DFT results

At the PBE level, α-ThSi2-type LaSi₂(100) (I4₁/amd) (4.3 Å slab) shows a ⟨d_NN⟩ of 2.575 Å, a film thickness (nucleus to nucleus) of 2.759 Å and a shortest interatomic distance of 2.374 Å.
According to PBEsol, V₂SbTeS(010) (P2₁/m) (11.6 Å slab) has a ⟨d_NN⟩ of 2.415 Å, a film thickness (nucleus to nucleus) of 10.89 Å and a shortest interatomic distance of 2.217 Å.
According to PBE, FeSi-type OsSi(001) (9.6 Å slab) has a ⟨d_NN⟩ of 2.381 Å, a film thickness (nucleus to nucleus) of 8.317 Å and a shortest interatomic distance of 2.303 Å.
At the PBE level, SnSb(100) (I4̄m2) (15.1 Å slab) shows a ⟨d_NN⟩ of 3.082 Å, a film thickness (nucleus to nucleus) of 12.27 Å and a shortest interatomic distance of 3.026 Å.
At the PBEsol level, half-Heusler PtYSb(110) (11.5 Å slab) shows a ⟨d_NN⟩ of 2.753 Å, a film thickness (nucleus to nucleus) of 9.487 Å and a shortest interatomic distance of 2.659 Å.
At the PBEsol level, the (111) surface of fluorite-type PtAl2 (Fm-3m) (6.8 Å film) shows a ⟨d_NN⟩ of 2.493 Å, a film thickness (nucleus to nucleus) of 4.555 Å and a shortest interatomic distance of 2.486 Å.
According to PBEsol, the (001) surface of CoNiSi4 (C2/m) (6.4 Å film) has a ⟨d_NN⟩ of 2.281 Å, a film thickness (nucleus to nucleus) of 5.363 Å and a shortest interatomic distance of 2.247 Å.
According to PBEsol, fct PtFe(110) (3.8 Å slab) has a ⟨d_NN⟩ of 2.560 Å, a film thickness (nucleus to nucleus) of 1.870 Å and a shortest interatomic distance of 2.544 Å.
At the PBEsol level, NaCl-type CsF(110) (12.8 Å slab) shows a ⟨d_NN⟩ of 2.846 Å, a film thickness (nucleus to nucleus) of 10.52 Å and a shortest interatomic distance of 2.815 Å.
According to PBEsol, the (100) surface of NaScZn4N4 (P2/m) (17.3 Å film) has a ⟨d_NN⟩ of 2.052 Å, a film thickness (nucleus to nucleus) of 15.69 Å and a shortest interatomic distance of 1.934 Å.
At the r2SCAN+D3(BJ) level, a 2D sheet of Pt₂SnS₆ (C2/m) (2-layer-thick film) shows a ⟨d_NN⟩ of 2.404 Å, a thickness d from the bottommost to the topmost atom of 8.528 Å and an average spacing between neighboring layers of 5.677 Å.
At the r2SCAN level, the (100) surface of RuB2 (Pmmn) (7.1 Å film) shows a ⟨d_NN⟩ of 1.883 Å, a film thickness (nucleus to nucleus) of 5.577 Å and a shortest interatomic distance of 1.713 Å.
According to PBEsol, the (11-20) surface of Zn3S2Se (P3m1) (3.9 Å film) has a ⟨d_NN⟩ of 2.264 Å, a film thickness (nucleus to nucleus) of 2.539 Å and a shortest interatomic distance of 2.239 Å.
According to r2SCAN, InKS₂(112̄0) (R3̄m) (5.9 Å slab) has a ⟨d_NN⟩ of 2.663 Å, a film thickness (nucleus to nucleus) of 4.713 Å and a shortest interatomic distance of 2.407 Å.
At the PBEsol level, a thin film exposing the (101̄0) face of ZnS (ca. 10 Å thick, outermost sulfur exchanged for selenium) shows a ⟨d_NN⟩ of 2.309 Å, a thickness d from the bottommost to the topmost atom of 8.432 Å and a minimum distance d_min from a substitution site to any atom in the rest of the slab of 2.313 Å.
According to PBE, NiPtTe₂(101̄0) (P3̄m1) (10.8 Å slab) has a ⟨d_NN⟩ of 2.680 Å, a film thickness (nucleus to nucleus) of 9.455 Å and a shortest interatomic distance of 2.644 Å.
According to PBE, Ni₂Fe(110) (I4/mmm) (7.1 Å slab) has a ⟨d_NN⟩ of 2.461 Å, a film thickness (nucleus to nucleus) of 5.351 Å and a shortest interatomic distance of 2.454 Å.
According to PBEsol, ordered Mg₀.₂₅Cd₀.₇₅O(010) (Amm2) (8.7 Å slab) has a ⟨d_NN⟩ of 2.046 Å, a film thickness (nucleus to nucleus) of 7.284 Å and a shortest interatomic distance of 1.939 Å.
According to r2SCAN, the (010) surface of γ-Y2Si2O7 (P21/c) (5.4 Å film) has a ⟨d_NN⟩ of 1.729 Å, a film thickness (nucleus to nucleus) of 4.177 Å and a shortest interatomic distance of 1.615 Å.
At the PBE level, a (10-10) film of PtTe2 (about 10 Å thick, with S for the outermost Te) shows a ⟨d_NN⟩ of 2.560 Å, a thickness d from the bottommost to the topmost atom of 8.521 Å and a minimum distance d_min from a substitution site to any atom in the rest of the slab of 2.406 Å.
According to PBEsol, the (010) surface of InGaN2 (Pmc21) (11.7 Å film) has a ⟨d_NN⟩ of 1.979 Å, a film thickness (nucleus to nucleus) of 9.575 Å and a shortest interatomic distance of 1.931 Å.
At the PBE level, the (0001) surface of SnO2 (P3221) (12.8 Å film) shows a ⟨d_NN⟩ of 1.979 Å, a film thickness (nucleus to nucleus) of 9.825 Å and a shortest interatomic distance of 1.942 Å.
At the PBEsol level, the (001) surface of MoSi2-type Ti2Zn (I4/mmm) (5.4 Å film) shows a ⟨d_NN⟩ of 2.688 Å, a film thickness (nucleus to nucleus) of 3.367 Å and a shortest interatomic distance of 2.688 Å.
According to PBEsol, the (010) surface of MoMn (Cmmm) (16.9 Å film) (remark: doubtful) has a ⟨d_NN⟩ of 2.543 Å, a film thickness (nucleus to nucleus) of 14.83 Å and a shortest interatomic distance of 2.514 Å.
According to PBE+D3(BJ), a sheet of SnZnSe2 (R3m) (2 layers) has a ⟨d_NN⟩ of 2.565 Å, a thickness d from the bottommost to the topmost atom of 12.78 Å and an average spacing between neighboring layers of 7.886 Å.
At the PBEsol level, the (10-10) surface of C14 ScMn2 (P63/mmc) (4.2 Å film) (remark: doubtful) shows a ⟨d_NN⟩ of 2.318 Å, a film thickness (nucleus to nucleus) of 3.037 Å and a shortest interatomic distance of 2.021 Å.
At the PBE level, the (100) surface of TiPtSi2 (Pmn21) (6.1 Å film) shows a ⟨d_NN⟩ of 2.511 Å, a film thickness (nucleus to nucleus) of 4.317 Å and a shortest interatomic distance of 2.443 Å.
At the LDA level, the (0001) surface of ilmenite-type MgSnO3 (R-3) (4.6 Å film) shows a ⟨d_NN⟩ of 1.922 Å, a film thickness (nucleus to nucleus) of 3.129 Å and a shortest interatomic distance of 1.890 Å.
According to PBEsol, the (100) surface of Sc2InN3 (C2/m) (4.8 Å film) has a ⟨d_NN⟩ of 2.163 Å, a film thickness (nucleus to nucleus) of 3.490 Å and a shortest interatomic distance of 2.114 Å.
At the PBE level, ordered AlAs₀.₇₅Sb₀.₂₅(112̄0) (R3m) (8.3 Å slab) shows a ⟨d_NN⟩ of 2.489 Å, a film thickness (nucleus to nucleus) of 7.358 Å and a shortest interatomic distance of 2.451 Å.
According to PBEsol, NbTiO₄(100) (I4̄m2) (7.8 Å slab) has a ⟨d_NN⟩ of 1.879 Å, a film thickness (nucleus to nucleus) of 6.211 Å and a shortest interatomic distance of 1.782 Å.
According to PBEsol, MnAs(001) (Pnma) (11.9 Å slab) has a ⟨d_NN⟩ of 2.356 Å, a film thickness (nucleus to nucleus) of 11.21 Å and a shortest interatomic distance of 2.316 Å.